zinc-blende GaAs (F-43m), Ru on Ga's site, net spin 1 μB at charge 0 and 2 μB at charge -1
functional: DFT (r2SCAN)
remark: the spin is unsure; such values missed their lab check
luminescence band width at 0 K for capture of a hole by the defect with charge -1: 0.11 eV

4H-SiC (P63mc), As on Si's site next to a vacancy of C, on the hexagonal site of Si and the quasi-cubic site of C, net spin 0 μB at charge +3 and 1 μB at charge +2
functional: HISS
remark: the pair isn't bound at some charges; such values missed their lab check
luminescence band width at 0 K for capture of an electron by the defect with charge +3: 0.37 eV
luminescence band width at 0 K for capture of a hole by the defect with charge +2: 0.39 eV